r²SCAN run on amorphous Ga-Zn-O with Ga:Zn = 2:1, O atom (bonded to 3 Ga; 2.53 Å from the defect) at interstitial H (charge -1; as a hydroxyl; nearest metals Ga at 2.4 Å, Ga at 2.4 Å, Ga at 2.6 Å, Ga at 2.9 Å and Ga at 3.0 Å) (remark: such values missed their lab check; a learned potential made the glass; metals trap two of the electrons; includes a lasting rearrangement of the glass) finished: quadrupole coupling C_Q of ¹⁷O = 5.70 MHz, field-gradient asymmetry η = 0.08
r²SCAN run on InP (F-43m, #216), ordered substitutional alloy with Te occupying 1/8 of the P sites, charge-neutral In8P7Te cell with F-43m symmetry, under [111] uniaxial tensile stress, remaining stresses zero finished: true tensile stress (at 15% tensile strain) = 9.55 GPa, true tensile stress (at 16.7% tensile strain) = 9.76 GPa, true tensile stress (at 17.5% tensile strain) = 9.76 GPa, true tensile stress (at 18.8% tensile strain) = 9.46 GPa, true tensile stress (at 20% tensile strain) = 8.60 GPa
HISS run on interstitial O near the interface of orthorhombic Hf0.5Zr0.5O2(100) on amorphous SiO2, 0.4 Å into the orthorhombic Hf0.5Zr0.5O2 from interface 2, bonded to 1 Hf + 1 Si + 1 Zr at charge +2, bonded to 1 Hf + 1 Si + 1 Zr at charge -2 (remark: one site in one model; its rebonding leaves an atom further out short of a bond; the defect moves or rebonds away from this site; its depth differs with its charge; the same calculation in HSE06 missed its lab check) finished: transition level above valence band of orthorhombic Hf0.5Zr0.5O2 (+2/+1) = 1.73 eV
PBEsol run on MgAl2O4 (Fd-3m, #227), spinel structure, sheared along [1-10] on (111), with the other stress components free to relax (remark: not checked against measurements; in r2SCAN an instability sets in before the peak) finished: engineering shear strain at the peak stress = 42 %
optB88-vdW//rev-vdW-DF2 run on reaction Ni(dmap)2(g) + 1/2 [Al(N(CH3)2)3]2(g) → Ni(s) + Al(N(CH3)2)2(dmap)(g) + Hdmap(g) + CH3NCH2(g), Hdmap: 1-dimethylamino-2-propanol, dmap: 1-dimethylamino-2-propoxide (remark: this method missed its lab check, putting depositions too far uphill) finished: electronic reaction energy = 0.26 eV, reaction free energy with each gas at 1 bar (200 °C) = -1.35 eV, reaction free energy with each gas at 1 bar (300 °C) = -1.66 eV, reaction free energy with each gas at 1 bar (400 °C) = -1.97 eV
G0W0@ωB97X-D3(BJ)//ωB97X-D3(BJ) run on gaseous SiH2(iPr), name: dihydrido(isopropyl)silicon (remark: not checked against measurements) finished: binding energy of occupied level 1 (counted from the highest, with levels of like energy grouped) = 8.3 eV, binding energy of occupied level 2 (counted from the highest, with levels of like energy grouped) = 10.7 eV, binding energy of occupied level 3 (counted from the highest, with levels of like energy grouped) = 10.9 eV, binding energy of occupied level 4 (counted from the highest, with levels of like energy grouped) = 12.1 eV, binding energy of occupied level 5 (counted from the highest, with levels of like energy grouped) = 12.3 eV, binding energy of occupied level 6 (counted from the highest, with levels of like energy grouped) = 12.5 eV
HSE06 on r²SCAN+rVV10 geometries run on GaN:Li,Nb (4.17 and 4.17 cat%, respectively), layered hexagonal structure with the layers fixed flat, zero external stress, random alloy modelled by one Ga44Li2Nb2N48 SQS (remark: this method missed its lab check) finished: calculated band gap (counting any defect levels) = 2.59 eV
r²SCAN run on amorphous In-Ga-O with In:Ga = 1:5, O atom (bonded to 2 In and 2 Ga; 3.27 Å from the defect) at an O vacancy holding one H (charge -1; as H on metal; the missing O was bonded to 3 Ga; nearest metals Ga at 1.7 Å, Ga at 1.8 Å, Ga at 2.2 Å, In at 3.2 Å and Ga at 3.4 Å) (remark: not checked against measurements; a learned potential made the glass; metals trap two of the electrons, and in HSE06 such forms are almost never as stable as charge +1; without the cell's charged background, about 0.2 eV higher per unit of positive charge; with the core hole its sign may differ) finished: initial-state O 1s binding-energy shift (relative to its element's mean in the defect-free film) = 0.26 eV, initial-state O 1s binding-energy shift (relative to the same atom without the defect) = 0.46 eV
PBE0-D3(BJ) on r²SCAN+rVV10 geometries run on amorphous phase of Sc2O3, one N2 molecule, at one cell's bottleneck, in a ring of 4 Sc and 4 O atoms, centred 0.56 Å from the nearest atom of the undisturbed glass, closest contact N to Sc 2.19 Å (remark: not checked against measurements; a learned potential made the glass; bonds of the glass change; for the intact gas, which may also react with the glass; a lower path may be missing) finished: barrier to permeation (highest point of the easiest path through the glass, relative to the free gas) = 4.41 eV, barrier to diffusion (highest point of the easiest path through the glass, relative to the lowest site) = 2.32 eV
harmonic transition-state theory on RPBE//rev-vdW-DF2 run on Mo(CH2CHCHCH2)3* → Mo(CH2CHCHCH2)2(CH2CHCCH2)* + H* on Mo(110) precovered with 9.1 CO/nm², 1.75 nm² of surface per periodic cell (remark: the program warned about an electronic state; includes a transfer of charge that depends on the cell, and is probably overstated; may be too fast, as any rise to the separated fragments isn't counted) finished: log10 of the forward rate constant in s⁻¹ (200 °C) = -26.8, log10 of the forward rate constant in s⁻¹ (300 °C) = -20.1, log10 of the forward rate constant in s⁻¹ (400 °C) = -15.5
transition-state theory on RPBE with r²SCAN+rVV10's prefactor run on isolated Sb adatom on Rh(100) (remark: the same calculation in r2SCAN+rVV10 missed its lab check on barriers; the prefactor is assumed, and may be tenfold off) finished: rate per path of exchange with a surface atom (25 °C) = 1.3e-12 s⁻¹, rate per path of exchange with a surface atom (100 °C) = 1e-07 s⁻¹, rate per path of exchange with a surface atom (250 °C) = 0.038 s⁻¹, rate per path of exchange with a surface atom (400 °C) = 46 s⁻¹
HSE06 run on 4H-SiC, defect pair of a Sc atom occupying a Si lattice site and a Si-on-C antisite defect, lowest-energy configuration for each charge state (remark: not checked against measurements) finished: lowest principal value of the elastic dipole (positive if it expands the crystal) (charge +3, Fermi level at the valence band top) = 3.4 eV, middle principal value of the elastic dipole (positive if it expands the crystal) (charge +3, Fermi level at the valence band top) = 18.5 eV, highest principal value of the elastic dipole (positive if it expands the crystal) (charge +3, Fermi level at the valence band top) = 24.2 eV
TASK on r²SCAN geometries run on In2O3 (Ia-3) with Mo on 1.56% of the In sites (4.8×10²⁰ cm⁻³), periodic array of neutral dopants, site beside 6 O, at the undoped r2SCAN lattice, site symmetry -3, no spin-orbit coupling (remark: the same calculation in HSE06 missed its lab check; another form is close in energy, and other methods may prefer it; dopant states pin the Fermi level, so the carrier count is an estimate) finished: rise of the absorption edge (undoped host with as many electrons in rigid bands) = 0.174 eV, optical effective mass (undoped host with as many electrons in rigid bands) = 0.267 m_e, unscreened plasma energy (undoped host with as many electrons in rigid bands) = 0.471 eV
DD-r²SCAN run on monoclinic HfO2 (P21/c, #14), defect pair of a Sn atom occupying a Hf lattice site and a Sn atom occupying a Hf lattice site, lowest-energy configuration for each charge state (remark: not checked against measurements) finished: lowest principal value of the elastic dipole (positive if it expands the crystal) (charge -2, Fermi level at the valence band top) = 14.5 eV, middle principal value of the elastic dipole (positive if it expands the crystal) (charge -2, Fermi level at the valence band top) = 19.8 eV, highest principal value of the elastic dipole (positive if it expands the crystal) (charge -2, Fermi level at the valence band top) = 33.2 eV
r²SCAN run on InGaZnO4 (amorphous, quench rate = 3 K/ps), O atom (bonded to 1 Ga and 3 Zn; 3.62 Å from the defect) at interstitial H (charge -1; as a hydroxyl; nearest metals Ga at 2.4 Å, Ga at 2.4 Å, Zn at 2.6 Å, Ga at 3.2 Å and Ga at 3.3 Å) (remark: not checked against measurements; a learned potential made the glass; it may ionize in a larger cell; metals trap two of the electrons, and in HSE06 such forms are almost never as stable as charge +1; without the cell's charged background, about 0.2 eV higher per unit of positive charge; with the core hole its sign may differ) finished: initial-state O 1s binding-energy shift (relative to its element's mean in the defect-free film) = -0.52 eV, initial-state O 1s binding-energy shift (relative to the same atom without the defect) = 0.09 eV
r²SCAN+rVV10 run on bare (110)-oriented W, band of the antisymmetric deformation of CH3 bonded to C (2 modes per cell) at the reacting site after the step EtSH → SEt* + H* (EtSH dissociates at a bond to H), cell covering 1.1 square nanometres (remark: such values missed their lab check in r2SCAN+rVV10; the product may have lower forms) finished: harmonic wavenumber (intensity-weighted mean) = 1478 cm-1, harmonic wavenumber with D in place of H = 1069 cm-1
ωB97X-D3(BJ) run on an intermediate of the gas-phase ligand exchange NiH(tmeda)Cl + BH3 → NiH2(tmeda) + BH2Cl, triplet, with both the old and the new bonds; tmeda: tetramethylethylenediamine (remark: a ground state's spin is unsure) finished: entropy at 298 K and 1 bar relative to the separated reactants = -156.7 J/(mol K)
HSE06 run on InAlP2 (P-4m2, #115), Ge atom occupying an In lattice site (remark: a lower state may be missing; this method missed its lab check on levels) finished: zero phonon line (hole capture at charge 0) = 1.87 eV, relaxation energy (hole capture at charge 0) = 0.23 eV, mean phonon energy (hole capture at charge 0) = 39 meV, lower bound on the Huang Rhys factor (hole capture at charge 0) = 6.0, classical barrier to nonradiative capture (hole capture at charge 0) = 2.85 eV, emission peak if radiative (hole capture at charge 0) = 1.63 eV
DD-r²SCAN run on CuAu-I ordered InGaAs2, defect pair of a Sn atom occupying an In lattice site and an In-site vacancy, ordered alloy, ground-state structure in each charge state (remark: not checked against measurements) finished: relaxation volume (charge -2, Fermi level at the valence band top) = -25.2 Å³, relaxation volume (charge -2, Fermi level at the conduction band bottom) = -57.1 Å³, slope of the formation energy with tensile biaxial strain in the (001) plane (charge -2, Fermi level at the valence band top) = 193 meV/%, slope of the formation energy with tensile strain under uniaxial stress along [100] of the tetragonal cell (charge -2, Fermi level at the valence band top, minimum over orientations) = 94 meV/%, slope of the formation energy with tensile strain under uniaxial stress along [100] of the tetragonal cell (charge -2, Fermi level at the valence band top, maximum over orientations) = 96 meV/%
a mean-field microkinetic model on rev-vdW-DF2 (worse than guessing on published processes) run on thermal ALD of Co on Co(0001) from Co[CH3C(NCH3)2]2, then O2, doses: 10 Pa for 2 s then 100 Pa for 10 s, with 5 s purges, Me-amd: N,N'-dimethylacetamidinate (remark: this model missed its lab check; the growth of metal is probably false, as such processes give oxides; may miss an oxide, with no Hubbard U; the model has no sink for the precursor's carbon, so any that stays limits growth; saturation is unsure, as dense layers rebuild the surface; rests on which adsorbates are assumed to crowd each other; the precursor may go on decomposing, so the real window may end far lower; the film may be impure) finished: lowest temperature of the ALD window (scanned from 50 to 400 °C) = 300 °C
r²SCAN ΔSCF on r²SCAN+rVV10 geometries run on pristine AlN(10-10), N atom (bonded to 2 C and Hf, and to Al of the surface; one of 3 alike) of intact adsorbed Hf(NEtMe)4, coverage 0.59 × 10¹⁴ cm⁻² (remark: not checked against measurements; partly dissociated, with a bond stretched by over 18%; at best metastable, as a reacted form is lower) finished: core-level N 1s binding-energy shift (relative to N bonded to 2 C and Hf in gaseous Hf(NEtMe)4) = 0.57 eV, initial-state part of the N 1s shift (relative to N bonded to 2 C and Hf in gaseous Hf(NEtMe)4) = 1.55 eV, final-state (screening) part of the N 1s shift (relative to N bonded to 2 C and Hf in gaseous Hf(NEtMe)4) = -0.98 eV
HISS run on anatase TiO2 (I41/amd, #141), Sc atom occupying a Ti lattice site, net magnetization 1 μB (q = 0), 0 μB (q = -1) (remark: the same atoms are lower as another defect; the carrier changes its orbital on the way; the host also self-traps holes; from an extrapolated curve; such barriers missed their lab check, and real ones can be far lower) finished: classical capture barrier from the configuration-coordinate curves (hole capture at charge -1) = 0.01 eV
r²SCAN+rVV10 run on OH-terminated α-cristobalite SiO2(101) with 4.9 OH nm⁻² as single silanols, reaction O-SiHCl2* + H2O → O-SiCl2(OH)* + H2 (co-reactant's ligand exchange; following O-H* + SiHCl3 → O-SiHCl2* + HCl; the grafted Si is bonded to one O of the surface), calculated in a cell of 1.63 square nanometers (remark: this method missed its lab check on barriers) finished: activation barrier (from the adsorbed state) = 1.22 eV, transition-state energy (relative to the separated reactants) = 0.51 eV, reverse barrier (from the adsorbed products) = 1.78 eV
RPBE//rev-vdW-DF2 run on Al(C2H5)Cl2* dissociating to Al(C2H5)Cl* + Cl* on Al/Cu-terminated η2-CuAl(001) (b < c < a) finished: activation barrier from the adsorbed reactant = 0.51 eV, energy of the transition state relative to the gas-phase reactant = -0.72 eV
PBEsol on HSE06 geometries run on beta-Ga2O3 (C2/m, #12), defect pair of an Al atom occupying a Ga lattice site and a Mg atom occupying a Ga lattice site, charge +1, spin 1, on the Ga site with 6 O at a mean 2.00 Å and the Ga site with 6 O at a mean 2.00 Å, about C1 symmetry, nucleus: Ga with 4 O at 1.80 to 1.93 Å, 3.63 Å from the atom with the most spin finished: quadrupole coupling eQVzz/h of ⁶⁹Ga = 25.8 MHz, net spin on the atom (in its Voronoi cell) = -0.003 electrons
r²SCAN on HSE06 geometries run on hexagonal GeO2, defect pair of a F atom occupying an O lattice site and an Y atom occupying a Ge lattice site, charge -1, spin 1/2, about C1 symmetry, nucleus: O with 1 Ge at 1.69 Å and 1 Y at 2.09 Å, 3.38 Å from the atom with the most spin (remark: this charge is never the stable one) finished: quadrupole coupling eQVzz/h of ¹⁷O = -6.27 MHz, net spin on the atom (in its Voronoi cell) = 0.022 electrons
ωB97M-V//r²SCAN+rVV10 with a CCSD(T) cluster correction run on Si0.5Ge0.5(100), with OH on each dimer's Si and H on its Ge, on alternate sides of the row, reaction O-H* + SiH3(NiPr2) → O-SiH3* + HNiPr2 (first ligand exchange), cell cross-section 1.22 nm² parallel to the surface (remark: r2SCAN+rVV10 missed its lab check on barriers; one random arrangement of the alloy) finished: activation barrier (from the adsorbed state) = 0.47 eV, transition-state energy (relative to the separated reactants) = -0.28 eV, reverse barrier (from the adsorbed products) = 0.99 eV, overall barrier (largest rise from any state to a later one, desorption included) = 0.47 eV
binary-encounter-Bethe (BEB) theory on G0W0 levels//ωB97X-D3(BJ) run on gaseous WO(NH2)2, name: diamidooxotungsten (remark: not checked against measurements) finished: total electron-impact ionization cross section at 8 eV = 0.362 Å², total electron-impact ionization cross section at 10 eV = 0.996 Å², total electron-impact ionization cross section at 12 eV = 1.74 Å², total electron-impact ionization cross section at 15 eV = 3.37 Å², total electron-impact ionization cross section at 20 eV = 6.09 Å², total electron-impact ionization cross section at 30 eV = 9.70 Å²
r²SCAN run on In-Ga-Zn oxide (amorphous, 1:1:2 metal atomic ratio), Zn atom (with a share of the trapped electrons; neighbours O at 1.93, 1.95 and 1.98 Å; nearest metal Ga at 2.47 Å; 1.49 Å from the defect) at an O vacancy (charge 0; the missing O was bonded to 2 Ga and 1 Zn; nearest metals Zn at 1.5 Å, Ga at 1.8 Å, Ga at 2.1 Å, Zn at 3.1 Å and Zn at 3.3 Å) (remark: not checked against measurements; a learned potential made the glass; includes a lasting rearrangement of the glass; with the core hole its sign may differ) finished: initial-state Zn 1s binding-energy shift (relative to its element's mean in the defect-free film) = 0.19 eV, initial-state Zn 1s binding-energy shift (relative to the same atom without the defect) = 0.63 eV
r²SCAN+rVV10 run on single F atom on freestanding graphene with a pore formed by removing one C₆ ring and replacing the 6 edge atoms with O, saddle-point configuration for penetration (remark: an electronic state is unsure; within the noise) finished: harmonic wavenumber of the guest with the sheet held still (3rd highest mode) = 55 cm-1
LC-ωPBE-D3(BJ)/SMD//B3LYP-D4 run on Ge-Ge bond breaking by HF in aqueous germanium etching (cluster model GeH2(GeH3)-GeH3), 6 extra explicit H2O, [etchant] = 1 M, direct route, no adduct (remark: this method missed its lab check; ωB97M-V's barriers for Ge and SiGe are far above those from measured etch rates) finished: Gibbs energy barrier at 25 °C (largest rise from the reactants or any minimum reached first) = 168.4 kJ/mol, log10 of the Eyring rate per bond in s⁻¹ (25 °C, 1 mol/L of etchant) = -16.7
LAK with a full core hole on r²SCAN geometries run on In-Ga-Zn oxide (amorphous, 1:3:2 metal atomic ratio), O atom (neighbours Ga at 1.83 Å (which has 4 O), Ga at 1.90 Å (4 O), In at 2.26 Å (6 O)), quenched sample no. 7, free of defects, convolved with a 1 eV broadening function, energies calibrated on the observed peak of ZnO (remark: not checked against measurements; a learned potential made the glass) finished: peak cross-section of the O K-edge absorption (1st of 2 peaks) = 1.20 Mb, peak cross-section of the O K-edge absorption (2nd of 2 peaks) = 0.61 Mb